Computed values

Ag₂SrTe₂ in P3̄m1, No. 164
functional: DFT-PBEsol
mh* (harmonic average over directions): 0.183 m0

SnGeS₄ in I4̄, No. 82
functional: DFT-PBEsol
mh* (harmonic average over directions): 0.568 m0
Hill shear modulus: 9.98 GPa
VRH-averaged elastic modulus E: 24.93 GPa
C11: 30.82 GPa
C12: 0.14 GPa

GaSnTlF₆ in P3, No. 143
functional: r2SCAN+rVV10
mh* (harmonic average over directions): 2.150 m0

ScSbO₄ in Cmmm, No. 65
functional: DFT-PBEsol
mh* (harmonic average over directions): 1.635 m0
Hill shear modulus: 92.61 GPa
VRH-averaged elastic modulus E: 238.4 GPa
Poisson's ratio (Voigt–Reuss–Hill average): 0.287
longitudinal wave velocity of the polycrystalline aggregate: 7.601 km/s

Mg₂Ge₃O₈ in C2/m, No. 12
functional: OFR2
mh* (harmonic average over directions): 2.625 m0

YLuH4S4Cl2 in Pm
functional: DFT (r2SCAN)
remark: doubtful
mh* (harmonic average over directions): 0.901 m0

Ag2HgSiSSe3 in Cm
functional: TPSS
remark: doubtful: the gap is so narrow that the bands may be inverted
mh* (harmonic average over directions): 0.715 m0

HgBe₃S₂Se₂ in Fmm2, No. 42
functional: r2SCAN+D3(BJ)
mh* (harmonic average over directions): 0.357 m0
ΔE_mix vs. P4̄m2 Be₂SSe and P4̄m2 Hg₂SSe: 56.20 meV atom⁻¹

YScInN3 in P3m1
functional: DFT (r2SCAN)
remark: doubtful
mh* (harmonic average over directions): 0.435 m0

Co₂P₂SeS in P2₁, No. 4
functional: DFT-PBEsol
remark: doubtful
mh* (harmonic average over directions): 0.430 m0

Rh₂Zn₂InScO₈ in C2/m, No. 12
functional: DFT (r2SCAN)
mh* (harmonic average over directions): 1.792 m0
highest Gamma-point phonon wavenumber of the calculated cell: 638.1 cm-1
ΔE_mix vs. Imma ScZnRhO₄ and Imma InZnRhO₄: 3.588 meV atom⁻¹

wolframite-type magnesium molybdate
functional: DFT (LDA)
remark: doubtful
mh* (harmonic average over directions): 2.922 m0